Relaxed structures from a DFT study of Cu on Al's site at the Al core of the 30° Shockley partial in AlAs (F-43m)

They can include metastable forms and reference structures, such as a clean host or a free molecule. Learned potentials proposed many of the starting structures, and made any amorphous part.

The defect in the dipole's cell (Al287As288Cu), relaxed in r2SCAN:
576
Lattice="21.4726 -19.6914 0.9582 20.3661 19.6914 -0.876 0 0 16.0645" pbc="T T T"
As 12.513 9.424 -0.381
Al 14.85 10.242 -0.258
Al 28.768 10.234 -0.314
As 17.217 6.142 -0.205
As 24.185 6.131 -0.167
Al 19.54 6.956 -0.169
Al 26.492 6.955 -0.216
As 19.512 9.411 -0.19
As 26.463 9.408 -0.231
Al 21.83 10.226 -0.181
As 14.872 12.697 -0.25
As 21.832 12.684 -0.153
Al 17.199 13.516 -0.163
Al 24.144 13.5 -0.18
As 21.944 2.854 -0.083
Al 17.287 3.69 -0.134
Al 24.251 3.675 -0.1
As 17.28 15.976 -0.082
As 24.168 15.959 -0.108
Al 19.601 16.802 -0.052
Al 15.24 0.42 0.042
Al 22.077 0.399 0.04
As 12.995 -0.458 0.127
Al 26.899 -2.882 0.239
Al 13.015 -2.92 0.28
As 29.342 -6.955 0.382
As 31.701 -3.609 0.375
Al 10.742 -6.305 0.463
Al 31.68 -6.09 0.463
As 10.778 -3.894 0.468
As 8.402 -7.015 0.59
Al 6.099 -2.9 0.706
Al 34.091 -2.855 0.759
As 6.146 -0.427 0.845
Al 3.905 0.444 0.947
As 41.25 -0.42 1.044
Al 38.939 0.407 1.085
As 34.193 -0.377 1.162
As 4.235 2.886 1.2
Al 6.594 3.689 1.268
As 6.653 6.148 1.371
Al 34.545 3.762 1.468
As 34.583 6.209 1.511
As 32.237 3.022 1.647
Al 9 6.939 1.553
Al 11.351 10.27 1.607
As 11.44 2.821 1.664
As 13.706 6.141 1.708
Al 29.945 7.024 1.677
As 29.936 9.465 1.682
As 9.595 -0.611 1.755
Al 13.763 3.684 1.785
As 20.708 6.133 1.847
As 27.659 6.149 1.786
Al 23.023 6.95 1.841
Al 16.039 6.956 1.79
As 16.023 9.411 1.76
As 22.992 9.406 1.824
Al 18.348 10.231 1.817
Al 25.304 10.222 1.787
As 18.365 12.689 1.844
As 25.298 12.677 1.812
As 18.46 2.861 1.897
As 25.416 2.857 1.915
Al 20.777 3.678 1.914
Al 27.712 3.69 1.86
Al 20.684 13.51 1.866
As 20.744 15.971 1.947
Al 23.058 16.803 1.929
As 30.078 -0.439 1.975
Al 25.552 0.4 2.045
As 16.311 -0.412 2.105
As 23.251 -0.425 2.06
Al 11.785 0.408 2.054
Al 18.616 0.41 2.061
As 18.753 -16.82 2.193
Al 21.069 -15.989 2.158
As 21.141 -13.528 2.241
As 21.076 -3.692 2.186
Al 16.439 -2.868 2.211
Al 23.394 -2.881 2.194
Al 16.529 -12.684 2.303
Al 23.465 -12.709 2.251
As 16.53 -10.229 2.33
As 23.49 -10.248 2.281
Al 18.846 -9.418 2.284
Al 25.819 -9.434 2.325
As 18.821 -6.962 2.268
As 25.811 -6.973 2.299
Al 14.181 -6.16 2.35
Al 21.139 -6.149 2.252
As 14.14 -3.702 2.308
As 28.096 -3.696 2.281
Al 30.429 -2.858 2.306
Al 32.221 0.657 2.293
Al 28.143 -6.157 2.366
Al 9.562 -3.012 2.394
As 30.497 -10.276 2.467
Al 11.892 -9.441 2.466
As 11.879 -6.995 2.496
As 32.844 -6.946 2.511
Al 7.238 -6.206 2.61
Al 35.192 -6.156 2.707
As 7.254 -3.755 2.664
Al 7.494 0.417 2.733
As 35.241 -3.692 2.795
Al 37.593 -2.897 2.889
As 2.834 -0.422 2.962
Al 0.539 0.418 3.009
As 37.809 -0.433 3.088
Al 35.51 0.375 3.153
As 7.816 2.826 3.263
As 35.665 2.859 3.427
Al 33.432 7.007 3.538
Al 10.186 3.595 3.604
As 10.181 6.077 3.591
As 12.514 9.416 3.64
Al 31.142 3.826 3.689
As 31.104 6.259 3.671
Al 12.512 6.943 3.694
Al 28.775 10.252 3.706
As 14.944 2.858 3.834
As 28.891 2.859 3.849
As 17.213 6.131 3.813
As 24.191 6.136 3.85
Al 19.537 6.951 3.848
Al 26.498 6.963 3.797
As 19.515 9.409 3.828
As 26.469 9.418 3.786
Al 14.851 10.232 3.756
Al 21.833 10.229 3.835
As 14.872 12.693 3.771
Al 24.16 13.512 3.836
As 21.95 2.857 3.934
Al 17.277 3.676 3.886
Al 24.256 3.679 3.915
As 21.846 12.69 3.864
Al 17.203 13.506 3.855
As 17.263 15.968 3.942
As 24.219 15.976 3.908
Al 29.005 0.382 4.021
Al 19.59 16.798 3.966
As 19.801 -0.418 4.067
As 26.702 -0.426 4.079
Al 15.086 0.412 4.079
Al 22.101 0.403 4.059
As 22.22 -16.812 4.159
Al 17.603 -15.992 4.215
Al 24.55 -15.983 4.173
As 17.607 -3.693 4.216
As 24.576 -3.698 4.221
Al 19.914 -2.873 4.185
As 12.748 -0.425 4.191
As 17.669 -13.526 4.293
As 24.626 -13.523 4.262
Al 19.985 -12.704 4.257
Al 26.96 -12.707 4.328
As 20.001 -10.242 4.288
As 26.996 -10.243 4.346
Al 15.376 -9.422 4.35
Al 22.323 -9.427 4.286
As 15.354 -6.97 4.341
As 22.306 -6.967 4.268
Al 24.633 -6.157 4.293
Al 17.663 -6.149 4.278
Al 12.957 -2.878 4.301
Al 26.902 -2.879 4.258
As 13.069 -10.245 4.441
As 29.347 -6.949 4.399
As 31.706 -3.592 4.387
Al 29.334 -9.425 4.452
Al 10.687 -6.142 4.488
Al 31.683 -6.086 4.487
As 10.644 -3.652 4.5
As 8.393 -6.988 4.609
Al 6.173 -2.898 4.719
Al 34.094 -2.87 4.803
As 6.428 -0.432 4.813
Al 4.082 0.413 4.937
Al 32.294 0.663 4.898
As 41.219 -0.427 5.076
Al 38.928 0.41 5.129
As 34.433 -0.447 5.21
As 4.262 2.87 5.208
Al 6.611 3.678 5.268
As 6.662 6.141 5.376
Al 34.58 3.764 5.458
As 34.598 6.21 5.523
Al 9.004 6.938 5.563
Al 11.349 10.268 5.625
As 11.395 2.791 5.705
As 32.294 2.998 5.665
As 13.694 6.121 5.73
Al 29.948 7.019 5.692
As 29.937 9.461 5.701
Al 13.739 3.658 5.811
Al 27.717 3.688 5.838
As 27.66 6.147 5.797
Al 16.031 6.945 5.805
As 16.019 9.402 5.775
As 22.989 9.405 5.841
Al 18.345 10.226 5.832
Al 25.301 10.219 5.803
As 25.292 12.672 5.835
As 18.464 2.862 5.912
As 25.42 2.857 5.928
Al 20.779 3.679 5.928
As 20.708 6.134 5.864
Al 23.022 6.95 5.855
As 18.366 12.685 5.861
Al 20.685 13.509 5.879
Al 23.062 16.808 5.931
As 30.305 -0.366 6.026
Al 18.626 0.41 6.048
As 20.747 15.971 5.955
As 16.328 -0.419 6.059
As 23.254 -0.423 6.09
Al 25.557 0.401 6.071
As 18.749 -16.817 6.207
Al 21.066 -15.985 6.176
As 21.077 -3.691 6.207
Al 16.439 -2.873 6.211
Al 23.395 -2.88 6.209
As 21.14 -13.524 6.257
Al 16.54 -12.681 6.316
Al 23.463 -12.699 6.268
As 23.492 -10.238 6.297
Al 18.849 -9.416 6.302
Al 25.823 -9.424 6.344
As 18.822 -6.96 6.29
As 25.822 -6.961 6.314
Al 14.185 -6.166 6.349
Al 21.14 -6.148 6.271
As 14.14 -3.71 6.285
As 28.129 -3.671 6.291
Al 30.467 -2.818 6.34
Al 11.656 0.394 6.273
As 16.534 -10.227 6.351
Al 11.892 -9.447 6.446
As 11.881 -7.002 6.442
Al 28.157 -6.14 6.386
As 30.497 -10.278 6.482
As 32.839 -6.947 6.531
Al 7.232 -6.215 6.642
Al 9.535 -3.008 6.633
Al 35.192 -6.174 6.739
As 7.231 -3.769 6.722
As 35.235 -3.714 6.816
Al 37.586 -2.903 6.925
As 2.859 -0.414 6.916
Al 0.556 0.417 6.997
Al 7.362 0.442 6.956
As 37.81 -0.436 7.144
Al 35.539 0.434 7.21
As 9.537 -0.602 7.255
As 7.778 2.86 7.3
As 35.685 2.892 7.444
Al 33.434 7.019 7.543
Al 10.163 3.613 7.635
As 10.172 6.089 7.609
Al 31.124 3.777 7.66
As 31.12 6.22 7.679
Al 12.507 6.949 7.711
As 12.512 9.419 7.657
Al 28.767 10.235 7.723
As 14.966 2.861 7.847
As 17.215 6.143 7.831
Al 26.492 6.954 7.808
As 19.51 9.411 7.846
As 26.463 9.407 7.801
Al 14.851 10.23 7.772
As 14.875 12.683 7.794
As 21.946 2.855 7.95
As 28.868 2.885 7.86
Al 17.285 3.691 7.899
Al 24.253 3.677 7.925
As 24.185 6.132 7.865
Al 19.538 6.956 7.864
Al 21.828 10.227 7.852
As 21.831 12.684 7.883
Al 17.201 13.511 7.87
Al 24.142 13.501 7.854
As 24.168 15.959 7.929
Al 29.065 0.436 7.99
As 17.276 15.971 7.964
Al 19.6 16.798 7.982
As 19.769 -0.414 8.088
As 26.767 -0.42 8.08
Al 15.238 0.42 8.074
Al 22.08 0.4 8.078
As 22.225 -16.813 8.17
Al 17.629 -15.983 8.24
Al 24.557 -15.986 8.179
As 17.592 -3.686 8.233
As 24.584 -3.691 8.231
Al 19.904 -2.87 8.202
As 12.993 -0.458 8.159
As 17.677 -13.52 8.311
As 24.628 -13.526 8.27
Al 19.992 -12.7 8.276
Al 26.964 -12.718 8.338
As 20.007 -10.24 8.305
Al 22.328 -9.423 8.303
As 22.313 -6.964 8.283
Al 24.639 -6.152 8.308
Al 17.653 -6.144 8.295
Al 13.014 -2.92 8.313
Al 26.912 -2.881 8.265
As 26.996 -10.251 8.36
Al 15.368 -9.417 8.365
As 15.339 -6.961 8.36
As 29.343 -6.954 8.418
As 31.693 -3.605 8.417
As 13.05 -10.221 8.454
Al 29.332 -9.43 8.47
Al 10.741 -6.304 8.496
Al 31.68 -6.095 8.519
As 10.778 -3.894 8.502
As 8.401 -7.015 8.626
Al 6.098 -2.899 8.741
Al 34.089 -2.942 8.863
As 6.145 -0.426 8.88
Al 3.904 0.443 8.985
As 41.259 -0.425 9.095
As 34.342 -0.451 9.172
Al 38.952 0.402 9.171
As 4.233 2.886 9.234
Al 6.593 3.688 9.302
As 6.652 6.147 9.404
Al 34.607 3.773 9.479
As 34.591 6.214 9.531
Al 32.278 0.635 9.607
Al 8.999 6.939 9.586
Al 11.347 10.28 9.642
As 11.439 2.822 9.697
As 32.281 3.026 9.685
As 13.705 6.142 9.742
Al 29.953 7.006 9.699
As 29.94 9.45 9.714
As 9.595 -0.611 9.788
Al 13.763 3.686 9.818
As 27.66 6.153 9.813
Al 16.036 6.963 9.825
As 16.017 9.419 9.8
Al 25.301 10.222 9.817
As 25.296 12.677 9.845
As 18.458 2.862 9.929
As 25.416 2.855 9.94
Al 20.774 3.68 9.944
Al 27.703 3.699 9.862
As 20.705 6.135 9.88
Al 23.019 6.952 9.871
As 22.989 9.407 9.856
Al 18.343 10.236 9.851
As 18.357 12.693 9.883
Al 20.677 13.51 9.901
As 20.735 15.97 9.985
Al 23.051 16.802 9.964
As 16.307 -0.413 10.136
As 23.275 -0.422 10.09
As 30.194 -0.436 10.081
Al 11.785 0.409 10.087
Al 18.612 0.411 10.092
Al 25.583 0.4 10.07
As 18.759 -16.82 10.233
Al 21.075 -15.989 10.196
As 21.083 -3.689 10.216
Al 16.439 -2.869 10.243
Al 23.403 -2.879 10.223
As 21.143 -13.526 10.275
Al 16.541 -12.681 10.332
Al 23.467 -12.707 10.284
As 23.491 -10.246 10.313
Al 18.849 -9.416 10.315
As 18.824 -6.96 10.3
As 25.813 -6.968 10.33
Al 21.142 -6.147 10.283
As 14.14 -3.703 10.34
As 28.1 -3.684 10.302
As 16.533 -10.228 10.36
Al 25.82 -9.431 10.358
Al 14.181 -6.162 10.381
Al 28.147 -6.151 10.406
Al 9.562 -3.012 10.427
Al 30.461 -2.923 10.42
As 30.496 -10.278 10.502
Al 11.894 -9.446 10.494
As 11.879 -6.999 10.527
As 32.843 -6.943 10.554
Al 7.236 -6.204 10.644
Al 35.19 -6.111 10.741
As 7.253 -3.754 10.698
Al 7.495 0.418 10.767
As 35.19 -3.692 10.887
Al 37.512 -2.926 10.921
As 2.834 -0.424 11.002
As 37.743 -0.442 11.137
Al 0.538 0.414 11.059
Al 35.462 0.44 11.271
As 7.817 2.827 11.295
As 35.676 2.904 11.469
Al 10.187 3.597 11.637
As 10.181 6.079 11.623
Al 33.442 7 11.567
Al 31.092 3.793 11.716
As 31.117 6.226 11.695
Al 12.511 6.952 11.727
As 12.512 9.423 11.673
Al 28.775 10.249 11.732
As 17.211 6.135 11.847
Al 26.493 6.965 11.824
As 26.469 9.419 11.815
Al 14.843 10.26 11.794
As 14.853 12.716 11.815
As 14.944 2.859 11.866
As 28.847 2.886 11.881
Al 17.276 3.68 11.919
Al 24.25 3.682 11.939
As 24.188 6.137 11.878
Al 19.535 6.954 11.881
As 19.512 9.411 11.861
Al 21.83 10.23 11.868
As 21.842 12.69 11.897
Al 17.181 13.524 11.889
Al 24.157 13.511 11.869
As 24.216 15.975 11.941
As 21.947 2.857 11.961
As 17.234 15.981 11.975
Al 19.56 16.795 11.998
As 19.799 -0.419 12.093
As 26.74 -0.428 12.106
Al 15.085 0.413 12.111
Al 22.098 0.403 12.079
Al 29.024 0.442 12.071
As 22.219 -16.815 12.198
Al 24.548 -15.985 12.208
As 17.608 -3.694 12.247
Al 19.916 -2.874 12.216
As 12.748 -0.425 12.223
Al 17.624 -15.978 12.256
As 17.673 -13.515 12.329
As 24.623 -13.526 12.295
Al 19.99 -12.698 12.291
As 20.003 -10.237 12.321
Al 22.325 -9.424 12.318
As 22.308 -6.964 12.3
Al 17.663 -6.15 12.31
Al 24.636 -6.155 12.326
As 24.581 -3.694 12.252
Al 12.957 -2.879 12.333
Al 26.913 -2.891 12.292
Al 26.956 -12.711 12.361
As 26.99 -10.25 12.378
Al 15.376 -9.425 12.381
As 15.353 -6.972 12.373
As 29.339 -6.962 12.431
As 31.748 -3.594 12.41
As 13.067 -10.252 12.469
Al 29.325 -9.428 12.484
Al 10.687 -6.144 12.519
Al 31.661 -6.04 12.516
As 10.645 -3.654 12.531
As 8.393 -6.991 12.639
Al 6.17 -2.898 12.752
Cu 34.043 -2.912 12.831
As 6.431 -0.432 12.846
Al 4.087 0.412 12.971
As 41.187 -0.427 13.111
As 34.289 -0.518 13.193
Al 38.881 0.399 13.175
As 4.265 2.869 13.241
Al 6.612 3.679 13.301
As 6.663 6.141 13.408
Al 34.593 3.778 13.515
As 34.589 6.22 13.564
Al 9.005 6.943 13.595
Al 32.316 0.665 13.697
As 11.396 2.792 13.737
As 32.261 3.059 13.719
Al 29.947 7.013 13.719
As 29.938 9.455 13.723
Al 11.349 10.292 13.652
Al 13.74 3.661 13.844
As 13.694 6.124 13.761
As 27.654 6.158 13.828
Al 16.029 6.954 13.838
As 16.015 9.412 13.807
Al 25.301 10.218 13.835
As 18.464 2.861 13.942
Al 27.688 3.706 13.892
As 20.708 6.133 13.894
Al 23.022 6.949 13.887
As 22.99 9.404 13.872
Al 18.341 10.234 13.864
As 18.359 12.692 13.89
As 25.292 12.671 13.866
Al 20.679 13.511 13.911
As 25.403 2.856 13.955
Al 20.779 3.679 13.959
As 20.738 15.972 13.982
Al 23.055 16.807 13.961
As 16.328 -0.419 14.089
As 23.243 -0.426 14.107
As 30.206 -0.413 14.101
Al 18.626 0.41 14.076
Al 25.54 0.4 14.085
As 18.741 -16.824 14.249
Al 21.059 -15.988 14.212
As 21.077 -3.692 14.239
Al 16.439 -2.874 14.243
Al 23.395 -2.882 14.242
As 21.136 -13.526 14.292
Al 23.46 -12.701 14.302
As 23.489 -10.241 14.33
Al 18.848 -9.416 14.335
As 18.821 -6.96 14.322
As 25.815 -6.965 14.348
Al 21.139 -6.15 14.303
As 14.141 -3.711 14.317
As 28.113 -3.676 14.336
Al 30.482 -2.9 14.33
Al 11.657 0.395 14.306
Al 16.537 -12.678 14.354
As 16.531 -10.225 14.384
Al 25.819 -9.428 14.375
Al 14.185 -6.167 14.381
Al 28.15 -6.144 14.412
As 30.5 -10.275 14.512
Al 11.893 -9.451 14.478
As 11.882 -7.005 14.472
As 32.843 -6.93 14.549
Al 7.232 -6.216 14.672
Al 9.535 -3.008 14.664
Al 35.179 -6.074 14.775
As 7.231 -3.77 14.752
As 35.197 -3.642 14.807
As 2.857 -0.415 14.943
Al 37.517 -2.913 14.963
Al 0.552 0.415 15.017
Al 7.365 0.442 14.988
As 37.707 -0.427 15.167
Al 35.402 0.45 15.219
As 9.539 -0.603 15.287
As 7.78 2.861 15.332
As 35.662 2.903 15.502
As 10.174 6.091 15.641
Al 33.427 7.022 15.593
Al 10.165 3.615 15.667
As 31.105 6.243 15.716
Al 12.508 6.953 15.742
Al 31.084 3.806 15.753
As 14.967 2.861 15.879
As 28.837 2.886 15.893
Al 28.972 0.434 16.048
As 19.766 -0.416 16.117
As 26.694 -0.425 16.103
As 22.225 -16.815 16.201
Al 24.556 -15.986 16.21
Al 19.903 -2.871 16.233
Al 17.609 -15.982 16.274
As 17.67 -13.519 16.347
As 24.628 -13.526 16.302
Al 19.986 -12.701 16.308
As 20.003 -10.241 16.338
Al 22.324 -9.426 16.336
As 22.308 -6.967 16.317
Al 24.633 -6.156 16.341
Al 17.652 -6.144 16.328
As 17.59 -3.687 16.265
As 24.574 -3.697 16.27
Al 26.964 -12.718 16.369
As 26.996 -10.252 16.392
Al 15.365 -9.416 16.4
As 15.338 -6.96 16.393
As 13.047 -10.218 16.49
Al 29.332 -9.429 16.496
